harmonic transition-state theory on optB88-vdW//rev-vdW-DF2 predicts that Ru(CO)₂(a) → Ru(CO)(a) + CO(a) on oxygen-precovered ruthenium (0001) at 11.8 O nm⁻² (simulation cell of 1.02 nm² in the surface plane) (remark: the same calculation in rev-vdW-DF2 missed its lab check on clean surfaces' barriers; the barrier may be too high, as the path starts above the reactants' lowest state; the saddle has no imaginary mode on a rigid slab; the barrier may be too low, as DFT didn't follow the whole path) has a log10(k1/s⁻¹), forward step, T = 200 °C of 3.2, a log10(k1/s⁻¹), forward step, T = 300 °C of 4.8, a log10(k1/s⁻¹), forward step, T = 400 °C of 6.0 and a log10 kb (s⁻¹ per site, unit coverages) at 300 °C of 3.4.